{"compound": "In₉NaNi₂", "space_group": "P6/mmm", "method": "r2SCAN+rVV10", "formation energy from the elements [eV atom⁻¹]": -0.14}